* tetragonal LiBiSb2 (P4/mmm): PBEsol, harmonic lowest optical phonon at Γ (negative if imaginary) by PBEsol 23 cm⁻¹, highest phonon at Γ without the LO shift by PBEsol 287 cm⁻¹, lowest phonon among the waves that double the cell (negative if imaginary) by PBEsol 10 cm⁻¹, most imaginary phonon (negative, or 0 if there is none) by PBEsol 0 cm⁻¹, top of the phonon spectrum by PBEsol 287 cm⁻¹, mean phonon frequency by PBEsol 117 cm⁻¹
* Mg5Ga2Sn (P4/mmm): r²SCAN density 3.86 g/cm³, energy above competing phases 74 meV/atom, cohesive energy 2.31 eV/atom, states at Fermi level 0.36 per eV per atom
* CsFeO2 (I-42d): r²SCAN lowest optical vibration at Γ in either order -99 cm⁻¹
* orthorhombic Rb2NbVO6 (C2221): r²SCAN volume 17.7 Å³/atom